First-principles data

| Formula | Space group | Case | Functional | Result | experiment |
|---|---|---|---|---|---|
| MgSi2 | P42/mnm | - | r2SCAN+rVV10 | average volume per atom 24.2 Å^3/atom | - |
| NiAs-type AlP | P63/mmc | biaxially strained by -2.25% in the (11-20) plane, cell otherwise fixed | WC | N(E) within ~0.2 eV of EF 0.138 states/eV per atom | - |
| CuAu-ordered CuGaS2 | P-4m2 | - | MS0 | average electron effective mass 0.17 m_e | CuGaS2 (I-42d): electron mass = 0.13 m_e (phase-shift-difference) |
| ZnAuSb | P63mc | - | r2SCAN | N(E) within ~0.2 eV of EF 0.353 states/eV per atom | - |
| Hf3Ta4N7 | C2/m | - | MACE-MPA-0 (machine-learned potential) | average volume per atom 11.3 Å^3/atom | - |
| Co2PdPt4 | I4mm | - | PBEsol+DMFT | calculated E_gap 0.00 eV | - |
| Ti7Cu | I4/mmm | - | PET-OMat-S (machine-learned potential) | E_f 0.02 eV/atom | - |
| Bi2GeO5 | Cmc21 | under uniaxial strain of -2.4% in the [010] direction | HSE06 | calculated minimum direct band gap 3.962 eV | Bi2GeO5 (orthorhombic, Cmc21): optical gap = 3.35 eV (powder, nanostructure, from absorption edge near 370 nm, nanosheet microflowers, UV-vis diffuse reflectance) |
| Mg2AgAlTe4 | I-42m | biaxial ε∥ = -1%, (100) plane | LDA | calculated minimum direct band gap 1.556 eV | - |
| PbCd3SeTe3 | Pmm2 | - | B3LYP | calculated E_gap 2.08 eV | - |
| NaAlS2 | P-3m1 | - | SevenNet-0+D3(BJ) (machine-learned potential) | average volume per atom 17.4 Å^3/atom | - |
| RuCu3Al4 | P4/mmm | - | HSE06 | calculated E_gap 0.00 eV | - |